Calculated properties

When a two-dimensional structure of HfSSe is calculated with r2SCAN (remark: doubtful), the ionisation energy is 5.96 eV.
We ran HSE06 on a two-dimensional structure of Sb2SeTe2 and found that its computed smallest direct gap is 1.243 eV.
We ran r²SCAN+rVV10 on Ta2Nb2MoWN6 (P-6) and found that its DOS near EF (about ±0.4 eV) is 0.387 states/eV per atom.
We ran PBE+D3 on GaBAs2 (R3m) (+2% isotropic strain within the (10-10) plane) (remark: doubtful: so small a gap may close between the k-points) and found that its computed E_gap is 0.06 eV.